Simulation summary

We ran DFT (r2SCAN) on the (010) surface of Mg3S2Se [Cc] (t_film = 12.2 Å) and found that its surface energy per unit area is 0.60 J m⁻².

We ran DFT (r2SCAN) on the (100) surface of SrScPt2Zn [I-4m2] (t_film = 10.4 Å) and found that its surface energy per unit area is 1.11 J m⁻².

We ran hybrid DFT (HSE06) on the (110) surface of Sr3PbTe4 [P4/mmm] (t_film = 16.4 Å) and found that its surface energy per unit area is 0.27 J m⁻².

We ran DFT-LDA on the (0001) surface of Cu3In2 [P-3m1] (t_film = 5.4 Å) (remark: doubtful: it includes the strain energy of another functional's geometry) and found that its surface energy per unit area is 1.02 J m⁻².